crystal & symmetry & functional & main EELS peak energy (TDDFT) [eV] \\
\hline
hexagonal CrSi2 & - & time-dependent r2SCAN & 21.9 \\
GdCsSiS4 & P212121 & time-dependent r2SCAN & 20.1 \\
LiBC4N4 & P-43m & time-dependent r2SCAN & 19.5 \\
nickel gallium sulfide (Ni2GaS3) & Cc & time-dependent r2SCAN & 20.2 \\
FeLiSiO4 & Pna21 & time-dependent r2SCAN & 20.7 \\
zinc-blende Sn0.5Si0.5 & - & time-dependent r2SCAN & 14.6 \\
Mo3Cr2MnB4 & Pm & time-dependent r2SCAN & 25.7 \\
Mn2Fe5Al intermetallic & I4/mmm & time-dependent r2SCAN & 22.3 \\
BaNa2Si2O6 & P21 & time-dependent r2SCAN & 25.4 \\
IrAl5 intermetallic & I4/mcm & time-dependent LDA & 16.8 \\
gadolinium ruthenium oxide (Gd5Ru2O12) & C2/m & time-dependent r2SCAN & 35.8 \\
Mo2GdSiC & Cmcm & time-dependent r2SCAN & 19.3 \\
CaAl2P2 & P63/mmc & time-dependent r2SCAN & 15.9 \\